DFT results

monoclinic ordered Hf0.25Zr0.75C (C2/m, monoclinic), -1.5% equibiaxial strain in (010); RPBE; mean density of states in a window of roughly ±0.2 eV centred on EF: 0.145 states/eV per atom; strain energy: 9.308 meV per atom; avg. in-plane stress (+ = tension): -7.779 GPa
hexagonal ZrSe (P63/mmc, hexagonal), using the ZrTe cell parameters; LAK; mean density of states in a window of roughly ±0.2 eV centred on EF: 0.528 states/eV per atom
HfWMo2N4 (P2/m); DFT (PBE); mean density of states in a window of roughly ±0.2 eV centred on EF: 0.447 states/eV per atom
monoclinic NiFeBr4 (C2/m, monoclinic); rev-vdW-DF2; mean density of states in a window of roughly ±0.2 eV centred on EF: 0.738 states/eV per atom; spin polarization around the Fermi energy: -99.95 %; maximum spin magnetic moment on a single atom: 3.489 Bohr magnetons
tetragonal ordered Cd0.5Zn0.5O (P4mm, tetragonal), using the SnZnO2 cell parameters; r2SCAN+rVV10; mean density of states in a window of roughly ±0.2 eV centred on EF: 0.176 states/eV per atom; average Fermi velocity: 4.961 10⁵ m/s
orthorhombic WV (Cmmm, orthorhombic), -3% equibiaxial strain in (001); DFT (PBE); mean density of states in a window of roughly ±0.2 eV centred on EF: 0.856 states/eV per atom; average Fermi velocity: 5.150 10⁵ m/s; strain energy: 32.21 meV per atom; avg. in-plane stress (+ = tension): -11.80 GPa
trigonal SnVSe4 (P3m1, trigonal), using the VSnS4 cell parameters; DFT-LDA; mean density of states in a window of roughly ±0.2 eV centred on EF: 0.423 states/eV per atom; spin polarization around the Fermi energy: 15.26 %; maximum spin magnetic moment on a single atom: 0.836 Bohr magnetons
cubic elpasolite VKRb2F6, uniaxial strain ε = -1.2% along [111]; WC; mean density of states in a window of roughly ±0.2 eV centred on EF: 0.755 states/eV per atom; spin polarization around the Fermi energy: 100 %; maximum spin magnetic moment on a single atom: 1.493 Bohr magnetons
rhombohedral InBSb2 (R3m, rhombohedral); DFT (r2SCAN); mean density of states in a window of roughly ±0.2 eV centred on EF: 0.154 states/eV per atom; average Fermi velocity: 4.375 10⁵ m/s
orthorhombic Mo6W (Fmmm, orthorhombic), +0.75% equibiaxial strain in (001); r2SCAN+rVV10; mean density of states in a window of roughly ±0.2 eV centred on EF: 0.516 states/eV per atom; strain energy: 2.538 meV per atom; avg. in-plane stress (+ = tension): 3.458 GPa
cubic RhAl3N (Pm-3m, cubic), using the Fe3RhN cell parameters; DFT (PBE); mean density of states in a window of roughly ±0.2 eV centred on EF: 0.268 states/eV per atom; Voigt–Reuss–Hill shear modulus: 63.01 GPa; E_VRH: 172.8 GPa; single-crystal elastic constant C11: 272.7 GPa; single-crystal elastic constant C12: 200.5 GPa; single-crystal elastic constant C44: 91.44 GPa
cubic AgAl (Pm-3m, cubic); DFT (PBEsol); mean density of states in a window of roughly ±0.2 eV centred on EF: 0.453 states/eV per atom; average Fermi velocity: 8.524 10⁵ m/s
Bi2TeI2, 2D slab; PW91; mean density of states in a window of roughly ±0.2 eV centred on EF: 0.569 states/eV per atom
tetragonal AlRuLa2O6 (I4/m, tetragonal); DFT-LDA; mean density of states in a window of roughly ±0.2 eV centred on EF: 0.466 states/eV per atom; spin polarization around the Fermi energy: -68.64 %; maximum spin magnetic moment on a single atom: 0.687 Bohr magnetons
NbSiC2 (P-4m2); DFT (r2SCAN); mean density of states in a window of roughly ±0.2 eV centred on EF: 0.652 states/eV per atom; average Fermi velocity: 3.384 10⁵ m/s
monoclinic ordered Zr0.5Ti0.5Se2 (P2/m, monoclinic); PBE+D3(BJ); mean density of states in a window of roughly ±0.2 eV centred on EF: 0.217 states/eV per atom